formula, space group, lab value, functional, theoretical minimum vertical gap between the valence and conduction bands [eV], theoretical E_gap with SO coupling [eV]
LaSc₃Se₆, P2₁/m, -, HSE06, 1.05, 0.99
zinc-blende CdSe, F4̄3m, "band gap 1.7 eV (sphalerite, 300 K, direct)", HSE06, 1.49, 1.35